Simulation summary

Task: estimate the DFT-r2SCAN result for BaGa2Sn2 in No. 139.
Answer: unscreened plasma energy of the conduction electrons 5.46 eV, smallest eigenvalue of the unscreened plasma frequency tensor 2.58 eV, lowest bulk plasmon energy 11.44 eV, absorptance averaged over the solar spectrum in the opaque limit 38 %, visible transmittance T_vis at a film thickness of 10 nm 15 % and hyperbolic bandwidth 0.18 eV

Task: estimate the DFT-r2SCAN result for Y2Rh4GaSi3 in No. 115.
Answer: electron occupation of the 4d subshell per yttrium atom 2.0, yttrium 4d band centre (filled states only, Fermi level at zero) -2.80 eV, electron occupation of the 4d subshell per rhodium atom 8.4, rhodium 4d band centre (filled states only, Fermi level at zero) -3.19 eV, electron occupation of the 4s subshell per gallium atom 1.1 and gallium 4s band centre (filled states only, Fermi level at zero) -7.27 eV

Q: What does r2SCAN+U give for ordered PuBr0.5Cl1.5 in No. 12?
A: The minimum Pu–Cl interatomic distance is 2.87 Å and the minimum Pu–Br interatomic distance is 3.05 Å.

Task: estimate the DFT-r2SCAN result for Pd2Pt3Sn2 in No. 12.
Answer: ⟨V_Bader⟩(Pd) 16.3 Å3, ⟨V_Bader⟩(Pt) 19.7 Å3 and ⟨V_Bader⟩(Sn) 15.7 Å3

Task: estimate the DFT-r2SCAN result for AgAu2Sn4 in No. 12.
Answer: Vzz at the Ag nucleus -4.74 ×10²¹ V/m² and asymmetry parameter η of the Ag EFG tensor 0.16

Q: What does DFT-r2SCAN give for ZrCoNiSn in No. 216?
A: The absorption cross section per unit volume of a small sphere in water from 400 to 700 nm is 11 μm²/μm³ and the absorption cross section per unit volume of a small sphere in water from 700 to 1350 nm is 5.9 μm²/μm³.

Task: estimate the r2SCAN+rVV10 result for Tl2TcBr4Cl2 in No. 12.
Answer: size of the Cl NMR quadrupolar coupling CQ 25.9 MHz and Cl NQR frequency ν_NQR (highest line) 13.0 MHz

Task: estimate the DFT-r2SCAN result for Ba2AlSi in No. 38 (remark: metallic, and in good metals electrons carry most of the heat).
Answer: electronic thermal conductivity at room temperature from the Wiedemann–Franz law (PBEsol) 4.6 W/(m K), bulk/shear modulus ratio 1.54, longitudinal sound velocity 3.69 km s⁻¹, speed of sound (transverse waves) 2.17 km s⁻¹, average sound velocity 2.41 km s⁻¹, Debye temperature 220 K and lower limit of lattice thermal conductivity 0.42 W/(m K)